[r2SCAN+rVV10] P42/nmc ZrO2 containing 3.12% uncompensated V_O per O site, Zr32O62 supercell in its lowest-energy orientation, clamped to the 0% biaxially strained (111) plane of the polar phase (remark: this method missed its lab check): direction-averaged clamped-strain static permittivity = 48.0, strain-clamped static relative permittivity normal to the film, c axis at about 55° to the normal = 50.6, smallest principal component of the clamped static dielectric tensor = 18.5, middle eigenvalue of the static dielectric tensor at fixed strain = 57.6, largest principal static εr at constant strain = 67.8
[PBEsol] monoclinic (P21/c) ZrO2 where Al and Sc occupy 3.12% and 3.12% of the cation sites and compensating vacancies occupy 1.56% of the O sites, stress-free, Zr30AlScO63 SQS supercell, one configuration: direction-averaged clamped-strain static permittivity = 20.6, smallest principal component of the clamped static dielectric tensor = 17.4, middle eigenvalue of the static dielectric tensor at fixed strain = 21.6, largest principal static εr at constant strain = 22.9
[r2SCAN+rVV10] P42/nmc-phase ZrO2 whose cation sites are 12.5% Tm and whose O sites are 3.12% vacant, the vacancies compensating the dopant, stress-free, Zr28Tm4O62 SQS supercell, one configuration (remark: this method missed its lab check): direction-averaged clamped-strain static permittivity = 33.1, smallest principal component of the clamped static dielectric tensor = 24.5, middle eigenvalue of the static dielectric tensor at fixed strain = 36.5, largest principal static εr at constant strain = 38.2
[r2SCAN+rVV10 with PBEsol's Born charges and ε∞] periodic stack of TiO2 and ZrO2 (001) layers sharing one rutile lattice, 5 and 1 cation planes in turn, stress-free, space group Cmcm, the ideal rutile cell's axes a ≤ b, single domain at 0 K and fixed strain (remark: this method missed its lab check; the rutile cell can't hold a distortion that may lower it; a very soft mode makes the permittivity uncertain normal to the layers; functionals disagree over twofold along one direction; undoped rutile TiO2 comes out much too soft): mean static dielectric constant ε0 = 267, static dielectric constant along the stacking direction = 590, a-axis static dielectric constant = 105, b-axis static dielectric constant = 105, static dielectric constant along c = 590
[HSE06] tetragonal (P42/nmc) ZrO2 with La on 12.5% of the cation sites and Ta on 12.5% of the cation sites, stress-free, one quasi-random Zr24La4Ta4O64 cell (remark: the same calculation in r2SCAN+rVV10 missed its lab check; the tetragonal cell is distorted, and is tetragonal only on average): direction-averaged clamped-strain static permittivity = 32.1, smallest principal component of the clamped static dielectric tensor = 21.3, middle eigenvalue of the static dielectric tensor at fixed strain = 35.6, largest principal static εr at constant strain = 39.5
[PBEsol] rutile TiO2 with 1 La for Ti and 1 interstitial H in 16 formula units, lowest arrangement found, stress-free, space group P1, the ideal rutile cell's axes a ≤ b, single domain at 0 K and fixed strain (remark: the same calculation in r2SCAN+rVV10 missed its lab check; the rutile cell is partly reconstructed; the rutile cell can't hold a distortion that may lower it; the cell is polar, so this may be a frozen ferroelectric's response; undoped rutile TiO2 comes out much too soft): mean static dielectric constant ε0 = 217, a-axis static dielectric constant = 131, b-axis static dielectric constant = 189, static dielectric constant along c = 333
[PBEsol] perovskite SrHfO3 with 1 Sc for Hf and 1 F for O in 8 formula units, lowest arrangement found, stress-free, space group P1, pseudocubic axes a ≤ b ≤ c, single domain at 0 K and fixed strain (remark: the same calculation in r2SCAN+rVV10 missed its lab check): mean static dielectric constant ε0 = 27.7, a-axis static dielectric constant = 26.9, b-axis static dielectric constant = 29.3, static dielectric constant along c = 26.9
[r2SCAN+rVV10] monoclinic (P21/c) Hf0.5Zr0.5O2 with La on 6.25% of the cation sites and Ta on 6.25% of the cation sites, clamped to the polar phase's (001) plane at 0% biaxial strain, in its own lowest orientation, one quasi-random Hf14Zr14La2Ta2O64 cell (remark: not checked against measurements): direction-averaged clamped-strain static permittivity = 20.0, static permittivity normal to the film at fixed strain, with its long axis along the film's normal and its twofold axis in the film's plane = 16.5, mean optical dielectric constant = 4.81, smallest principal component of the clamped static dielectric tensor = 16.2, middle eigenvalue of the static dielectric tensor at fixed strain = 21.5, largest principal static εr at constant strain = 22.3
[LDA] Ge-substituted Pca2₁ Hf0.5Zr0.5O2, 6.25% of cation sites, (111) thin film under -1% biaxial strain, one quasirandom Hf15Zr15Ge2O64 supercell (remark: not checked against measurements): direction-averaged clamped-strain static permittivity = 23.0, film k value (static, out-of-plane, fixed strain) = 24.4, mean optical dielectric constant = 5.29, κ along the long axis a (static, fixed strain) = 19.3, low-frequency dielectric constant along [010], clamped cell = 24.8, εcc(0) at fixed strain, c being the polar axis = 25.0
[PBEsol] monoclinic (P21/c) ZrO2, clamped to the polar phase's (111) plane at +3% biaxial strain, in its own lowest orientation (remark: not checked against measurements): direction-averaged clamped-strain static permittivity = 22.4, static κ normal to the film at fixed strain, with the long axis about 55° and the 2-fold axis about 55° off the film normal and the normal in the obtuse angle = 22.5, mean optical dielectric constant = 5.46, smallest principal component of the clamped static dielectric tensor = 18.1, middle eigenvalue of the static dielectric tensor at fixed strain = 23.7, largest principal static εr at constant strain = 25.5
[LDA] tetragonal (P42/nmc) HfO2 with Nb on 6.25% of the cation sites and N on 3.12% of the anion sites, stress-free, one quasi-random Hf30Nb2O62N2 cell (remark: the same calculation in r2SCAN+rVV10 missed its lab check; the cell is held, and may deform if free; functionals disagree widely): direction-averaged clamped-strain static permittivity = 55.7, smallest principal component of the clamped static dielectric tensor = 18.9, middle eigenvalue of the static dielectric tensor at fixed strain = 72.8, largest principal static εr at constant strain = 75.3
[r2SCAN] monoclinic ZrO2, space group P21/c, doped with yttrium (6.25% of cation sites) and containing 1.56% compensating oxygen vacancies, in-plane lattice fixed to the polar phase's (001) plane at +3% biaxial strain, most stable orientation of this phase, one Zr30Y2O63 special quasirandom structure (remark: not checked against measurements): direction-averaged clamped-strain static permittivity = 20.2, static permittivity normal to the film at fixed strain, with its long axis in the film's plane and its twofold axis in the film's plane = 21.9, mean optical dielectric constant = 4.74, smallest principal component of the clamped static dielectric tensor = 17.6, middle eigenvalue of the static dielectric tensor at fixed strain = 21.2, largest principal static εr at constant strain = 22.0
[PBEsol] polar orthorhombic ZrO2 (space group 29) with cation-site Yb at 6.25% and compensating O vacancies on 1.56% of the O sublattice, stress-free, Zr30Yb2O63 SQS supercell, one configuration: direction-averaged clamped-strain static permittivity = 26.3, κ along the long axis a (static, fixed strain) = 22.3, low-frequency dielectric constant along [010], clamped cell = 28.1, εcc(0) at fixed strain, c being the polar axis = 28.4
[r2SCAN+rVV10] monoclinic (P21/c) Hf0.5Zr0.5O2 with Be on 3.12% of the cation sites and compensating vacancies on 1.56% of the O sites, clamped to the polar phase's (001) plane at 0% biaxial strain, in its own lowest orientation, one quasi-random Zr16Hf15BeO63 cell (remark: not checked against measurements): direction-averaged clamped-strain static permittivity = 18.3, static permittivity normal to the film at fixed strain, with its long axis along the film's normal and its twofold axis in the film's plane = 15.4, mean optical dielectric constant = 4.69, smallest principal component of the clamped static dielectric tensor = 15.1, middle eigenvalue of the static dielectric tensor at fixed strain = 19.7, largest principal static εr at constant strain = 19.9
[PBEsol] P21/c HfO2 with 6.25% of the cations replaced by Ti, in-plane lattice fixed to the polar phase's (001) plane at -2% biaxial strain, most stable orientation of this phase, one Hf30Ti2O64 special quasirandom structure (remark: not checked against measurements): direction-averaged clamped-strain static permittivity = 18.5, static permittivity normal to the film at fixed strain, with its long axis along the film's normal and its twofold axis in the film's plane = 15.5, mean optical dielectric constant = 5.14, smallest principal component of the clamped static dielectric tensor = 15.1, middle eigenvalue of the static dielectric tensor at fixed strain = 19.6, largest principal static εr at constant strain = 20.8
[PBEsol] P42/nmc-phase Hf0.75Zr0.25O2 whose cation sites are 3.12% Sr and whose O sites are 1.56% vacant, the vacancies compensating the dopant, stress-free, Hf23Zr8SrO63 SQS supercell, one configuration (remark: the same calculation in r2SCAN+rVV10 missed its lab check; the tetragonal cell is distorted, and is tetragonal only on average; linear only in small fields): direction-averaged clamped-strain static permittivity = 32.4, smallest principal component of the clamped static dielectric tensor = 28.3, middle eigenvalue of the static dielectric tensor at fixed strain = 30.5, largest principal static εr at constant strain = 38.3
[r2SCAN+rVV10] polar orthorhombic ZrO2 (space group 29) with cation-site Sr at 3.12% and compensating O vacancies on 1.56% of the O sublattice, (001) thin film under -3% biaxial strain, one quasirandom Zr31SrO63 supercell (remark: not checked against measurements): direction-averaged clamped-strain static permittivity = 23.2, film k value (static, out-of-plane, fixed strain) = 27.2, mean optical dielectric constant = 5.02, κ along the long axis a (static, fixed strain) = 19.6, low-frequency dielectric constant along [010], clamped cell = 22.7, εcc(0) at fixed strain, c being the polar axis = 27.2
[PBEsol] polar orthorhombic (Pca21) HfO2 with Gd on 3.12% of the cation sites and Ta on 3.12% of the cation sites, stress-free, one quasi-random Hf30GdTaO64 cell: direction-averaged clamped-strain static permittivity = 22.7, κ along the long axis a (static, fixed strain) = 20.3, low-frequency dielectric constant along [010], clamped cell = 25.3, εcc(0) at fixed strain, c being the polar axis = 22.7
[r2SCAN+rVV10 with PBEsol's Born charges and ε∞] Ruddlesden-Popper Sr4Ti3O10 with 2 Al for Ti and 1 O vacancy in 2 formula units, lowest arrangement found, stress-free, space group Amm2, the ideal Ruddlesden-Popper cell's axes a ≤ b, single domain at 0 K and fixed strain (remark: this method missed its lab check): mean static dielectric constant ε0 = 38.5, a-axis static dielectric constant = 45.6, b-axis static dielectric constant = 45.6, static dielectric constant along c = 24.2
[HSE06] polar orthorhombic (Pca21) Hf0.5Zr0.5O2 with In on 12.5% of the cation sites and Nb on 12.5% of the cation sites, stress-free, one quasi-random Hf12Zr12In4Nb4O64 cell: direction-averaged clamped-strain static permittivity = 25.1, κ along the long axis a (static, fixed strain) = 20.7, low-frequency dielectric constant along [010], clamped cell = 27.4, εcc(0) at fixed strain, c being the polar axis = 27.1
[r2SCAN] P42/nmc-phase ZrO2 whose cation sites are 12.5% Bi and whose O sites are 3.12% vacant, the vacancies compensating the dopant, stress-free, Zr28Bi4O62 SQS supercell, one configuration (remark: the same calculation in r2SCAN+rVV10 missed its lab check; the tetragonal cell is distorted, and is tetragonal only on average): direction-averaged clamped-strain static permittivity = 46.9, smallest principal component of the clamped static dielectric tensor = 24.3, middle eigenvalue of the static dielectric tensor at fixed strain = 46.6, largest principal static εr at constant strain = 69.8
[r2SCAN+rVV10] P42/nmc-phase ZrO2 whose cation sites are 6.25% Sc and whose O sites are 1.56% vacant, the vacancies compensating the dopant, in-plane lattice fixed to the polar phase's (111) plane at +1% biaxial strain, most stable orientation of this phase, one Zr30Sc2O63 special quasirandom structure (remark: this method missed its lab check): direction-averaged clamped-strain static permittivity = 48.4, strain-clamped static relative permittivity normal to the film, c axis at about 55° to the normal = 35.0, smallest principal component of the clamped static dielectric tensor = 19.2, middle eigenvalue of the static dielectric tensor at fixed strain = 46.0, largest principal static εr at constant strain = 80.1
[LDA] tetragonal polymorph of HfO2 (P42/nmc) with 6.25% of its cations replaced by Al, one cation plane normal to the polar phase's b axis being filled before the adjacent one is started, and 1.56% of its O sites left vacant to balance the charge, unstrained Hf30Al2O63 supercell (remark: the same calculation in r2SCAN+rVV10 missed its lab check; the cell is held, and may deform if free; linear only in small fields): direction-averaged clamped-strain static permittivity = 42.8, smallest principal component of the clamped static dielectric tensor = 20.9, middle eigenvalue of the static dielectric tensor at fixed strain = 48.3, largest principal static εr at constant strain = 59.1
[r2SCAN+rVV10] monoclinic ZrO2, space group P21/c, doped with terbium (6.25% of cation sites) and containing 1.56% compensating oxygen vacancies, stress-free, Zr30Tb2O63 SQS supercell, one configuration: direction-averaged clamped-strain static permittivity = 19.4, smallest principal component of the clamped static dielectric tensor = 16.3, middle eigenvalue of the static dielectric tensor at fixed strain = 20.1, largest principal static εr at constant strain = 21.8
[HSE06] HfO2 in the polar orthorhombic Pca2_1 structure with Y replacing 12.5% and Ti replacing 6.25% of the cations, charge-balanced by vacancies on 3.12% of the O sites, stress-free, Hf26Y4Ti2O62 SQS supercell, one configuration (remark: the polar phase is strongly distorted): direction-averaged clamped-strain static permittivity = 22.9, κ along the long axis a (static, fixed strain) = 19.6, low-frequency dielectric constant along [010], clamped cell = 23.5, εcc(0) at fixed strain, c being the polar axis = 25.4
[r2SCAN+rVV10] Hf0.25Zr0.75O2 in the polar orthorhombic phase (space group Pca2_1, No. 29) with uncompensated V_O on 4.69% of O sites, stress-free, Zr24Hf8O61 SQS supercell, one configuration (remark: not checked against measurements): direction-averaged clamped-strain static permittivity = 24.0, mean optical dielectric constant = 5.63, κ along the long axis a (static, fixed strain) = 21.2, low-frequency dielectric constant along [010], clamped cell = 25.5, εcc(0) at fixed strain, c being the polar axis = 25.1
[r2SCAN+rVV10] tetragonal polymorph of ZrO2 (P42/nmc) with 6.25% of its cation sites taken by Sc and 6.25% by Ta, stress-free, Zr28Sc2Ta2O64 SQS supercell, one configuration (remark: this method missed its lab check): direction-averaged clamped-strain static permittivity = 52.8, smallest principal component of the clamped static dielectric tensor = 18.7, middle eigenvalue of the static dielectric tensor at fixed strain = 66.2, largest principal static εr at constant strain = 73.6
[PBEsol] P21/c-phase ZrO2 with an uncompensated oxygen-vacancy concentration of 1.56% of oxygen sites, Zr32O63 supercell in its lowest-energy orientation, clamped to the +2% biaxially strained (001) plane of the polar phase (remark: not checked against measurements): direction-averaged clamped-strain static permittivity = 20.4, static permittivity normal to the film at fixed strain, with its long axis in the film's plane and its twofold axis in the film's plane = 23.4, mean optical dielectric constant = 5.50, smallest principal component of the clamped static dielectric tensor = 17.1, middle eigenvalue of the static dielectric tensor at fixed strain = 20.7, largest principal static εr at constant strain = 23.4
[r2SCAN+rVV10 with PBEsol's Born charges and ε∞] Zn-doped anatase TiO2 with 2 Zn substituting for Ti and 2 oxygen vacancies per 8 formula units, lowest-energy configuration found, relaxed to zero stress, space group P21, parent anatase axes with a ≤ b, single domain at 0 K and constant strain (remark: this method missed its lab check; the anatase cell is probably only metastable; the anatase cell is partly reconstructed): mean static dielectric constant ε0 = 19.6, a-axis static dielectric constant = 15.4, b-axis static dielectric constant = 23.7, static dielectric constant along c = 19.6
[r2SCAN] polar o-phase of ZrO2 (Pca2_1) with Ge substituting 6.25% of the cations and 3.12% of the O sites left vacant without charge compensation, stress-free, Zr30Ge2O62 SQS supercell, one configuration (remark: not checked against measurements): direction-averaged clamped-strain static permittivity = 26.1, mean optical dielectric constant = 5.06, κ along the long axis a (static, fixed strain) = 23.4, low-frequency dielectric constant along [010], clamped cell = 26.7, εcc(0) at fixed strain, c being the polar axis = 28.3
[r2SCAN] polar orthorhombic (Pca21) Hf0.5Zr0.5O2 with Ga on 6.25% of the cation sites and compensating vacancies on 1.56% of the O sites, (001) film at -1% biaxial strain, one quasi-random Hf15Zr15Ga2O63 cell (remark: not checked against measurements): direction-averaged clamped-strain static permittivity = 24.3, film k value (static, out-of-plane, fixed strain) = 28.1, mean optical dielectric constant = 4.82, κ along the long axis a (static, fixed strain) = 20.1, low-frequency dielectric constant along [010], clamped cell = 24.5, εcc(0) at fixed strain, c being the polar axis = 28.1
[r2SCAN+rVV10] P21/c monoclinic phase of HfO2 with Y dopants on 6.25% of cation sites and Ta co-dopants on 6.25%, in-plane lattice fixed to the polar phase's (001) plane at +2% biaxial strain, most stable orientation of this phase, one Hf28Y2Ta2O64 special quasirandom structure (remark: not checked against measurements): direction-averaged clamped-strain static permittivity = 17.9, static permittivity normal to the film at fixed strain, with its long axis in the film's plane and its twofold axis in the film's plane = 20.5, mean optical dielectric constant = 4.58, smallest principal component of the clamped static dielectric tensor = 14.8, middle eigenvalue of the static dielectric tensor at fixed strain = 18.2, largest principal static εr at constant strain = 20.6